Calculated properties

crystal & symmetry & method & theoretical Eg^dir [eV] \\
\hline
MgZn2SSe2 & #119 & r²SCAN & 2.515 \\